First-principles data

Within HISS, H_i point defect near the interface of a-HfO₂ on a-InGaZn₄O₇ (distance to interface 2 = 3.9 Å, in a-InGaZn₄O₇, CN(O) = 1 at q = +1, CN(Zn) = 2 at q = -1) (remark: one site in one model; one charge is only metastable; the glass itself may hold the carrier; the same calculation in HSE06 missed its lab check) is found to have a transition level above valence band of amorphous InGaZn4O7 (+1/-1) of 4.10 eV.
Si on Zn's site with added H near the interface of amorphous Al2O3 on amorphous InGaZn4O7 (2.6 Å into the amorphous InGaZn4O7 from interface 1) was studied in DFT-r2SCAN (remark: one site in one model; one charge is only metastable; the glass itself may hold the carrier; includes a wider rearrangement of the stack; the same calculation in HSE06 missed its lab check), where its transition level above valence band of amorphous InGaZn4O7 (+3/+1) equals 1.60 eV.